With HSE06, we obtain for La2NiP2 (space group I4/mmm) a volume per atom of 24.9 Å3/atom.

With HSE03, we obtain for Co2TaB2 (space group I4/mmm) (-2.25% equibiaxial strain in (110)) a volume per atom of 9.1 Å3/atom.

With rVV10, we obtain for AlZnTi4N2 (space group P-6m2) a volume per atom of 13.3 Å3/atom.

With HSE06, we obtain for NiPdCaP2 (space group I-4m2) (ε_[001] = +2.4%, uniaxial) a volume per atom of 15.5 Å3/atom.

Calculations on Al2Cu2NiRhTa2 (space group P-4m2) with r2SCAN yield a volume per atom of 13.9 Å3/atom.

Calculations on ordered Mg0.8Zn0.2O (space group I4/mmm) (at p = 12 GPa) with r2SCAN yield a volume per atom of 8.8 Å3/atom.

With HSE12, we obtain for PdV (space group Pmma) a volume per atom of 13.7 Å3/atom.

With PBEsol, we obtain for Cu2Mg2Ba (space group I4/mmm) (ε_[001] = -0.75%, uniaxial) a volume per atom of 22.7 Å3/atom.

With LDA, we obtain for GaZr2N (space group R-3m) a volume per atom of 15.4 Å3/atom.

Calculations on TiSSe (space group Pmn21) with rVV10 yield a volume per atom of 21.4 Å3/atom.

Calculations on AlW2Si3 (space group P4mm) with PET-OMat-S (machine-learned potential) yield a volume per atom of 14.1 Å3/atom.

With LDA, we obtain for ZrLi2O3 (space group Cmmm) a volume per atom of 10.4 Å3/atom.